the reaction MoO2Br2* → MoOBr2* + O* on Mo(111) by RPBE//rev-vdW-DF2 (remark: this method puts whole depositions too far uphill) → reaction energy (each species adsorbed separately) -0.03 eV
wurtzite GaN doped with 8.33% Gd on the cation sites, (0001) layer biaxially strained by -2%, one quasi-random Ga44Gd4N48 structure, one polar domain by r2SCAN+rVV10 (remark: not checked against measurements) → elastic constant C11 344 GPa, elastic constant C12 159 GPa, elastic constant C13 120 GPa, elastic constant C33 371 GPa, elastic constant C44 78 GPa
rhombohedral Ga1 In1 O4 Zn1 (R3m, no. 160), Li substitutional on Ga (LiGa), chemical potentials referenced to the elemental phases by HSE06 (remark: not checked against measurements) → formation energy with Fermi level at valence band top (charge -2) 6.72 eV
gas-phase dissociation AlMe2Cl → AlMe2 + Cl by ωB97M-V//ωB97X-D3(BJ) (remark: not checked against measurements) → bond dissociation energy at 0 K 5.37 eV
the gas-phase dissociative ionization e⁻ + Se(NMe2)(OH) → Se(OH) + NMe2⁺ + 2 e⁻ by ωB97M-V//ωB97X-D3(BJ) (remark: not checked against measurements; a ground state's spin is unsure; the ion is taken intact, though it has a lower isomer) → thermochemical threshold energy at 0 K 11.03 eV
short-circuited TiN(111)/Hf0.5Zr0.5O2(001)/TiN(111) capacitor with a polar Pca2_1 film and Ti-terminated electrodes, 8 cation layers thick, ordered alloy, rock-salt TiN strained to match the film, abrupt interfaces, single domain, polarization referenced to cubic fluorite, 1/6 extra O per outermost cation at the top interface, polarization pointing toward that interface by LDA on r2SCAN+rVV10 geometries (remark: not checked against measurements; sensitive to spin) → out-of-plane electric field in the film (negative if it opposes the polarization) 0.2 MV/cm
a-MoO3 with 4.1 OH/nm² (Mo native oxide model), reaction O-H* + HfCl4 → O-HfCl3* + HCl at a full inhibitor layer of (dimethylamino)trimethylsilane (bound by SiMe3(NMe2) + H* → SiC3H9* + C2H7N; 2.7 per nm²), less one molecule per cell,, supercell area of 1.46 nm² by r2SCAN+rVV10 (remark: a surface atom is drawn up, over an unknown barrier; an unconfirmed saddle; one patch of a glass that a learned potential made) → reacting H-Cl distance at the transition state 1.31 Å, reacting Hf-O distance at the transition state 1.99 Å, reacting O-H distance at the transition state 2.18 Å, reacting Hf-Cl distance at the transition state 2.87 Å
the gas-phase dissociation SiH(NEt2) → Si(NEt2) + H by ωB97M-V//ωB97X-D3(BJ) (remark: not checked against measurements) → bond dissociation energy at 0 K 3.27 eV